First-principles data

r2SCAN+rVV10 run on otherwise H-covered Si(001)-2×1 under +1.5% in-plane strain, reaction Cl* + H* → HCl(g) (recombinative desorption) with one atom from each of two neighbouring top atoms that aren't dimerised (SiH-Cl and SiH-H), in-plane supercell area 2.44 nm² finished: d(Cl–H) at the TS (bond formed) = 1.92 Å, transition-state interatomic distance of the Si–H bond broken in the reaction = 1.71 Å, transition-state interatomic distance of the Si–Cl bond broken in the reaction = 3.16 Å, lower bound on ν_imag at the transition state = 612 cm⁻¹
r2SCAN+rVV10 run on otherwise clean Si(001)-2×1, with its top three layers of Ge, reaction Cl* + H* → HCl(g) (recombinative desorption) at the two atoms of one dimer (Ge-Cl and Ge-H), in-plane supercell area 2.36 nm² finished: d(Cl–H) at the TS (bond formed) = 1.41 Å, transition-state interatomic distance of the Ge–H bond broken in the reaction = 2.13 Å, transition-state interatomic distance of the Ge–Cl bond broken in the reaction = 2.67 Å, lower bound on ν_imag at the transition state = 133 cm⁻¹
r2SCAN+rVV10 run on otherwise clean 2×1-reconstructed Ge(001) under an in-plane strain of −3.0%, reaction Cl* + H* → HCl(g) (recombinative desorption) at the two atoms of one dimer (Ge-Cl and Ge-H), in-plane supercell area 2.41 nm² finished: d(Cl–H) at the TS (bond formed) = 1.46 Å, transition-state interatomic distance of the Ge–H bond broken in the reaction = 1.99 Å, transition-state interatomic distance of the Ge–Cl bond broken in the reaction = 2.58 Å, lower bound on ν_imag at the transition state = 229 cm⁻¹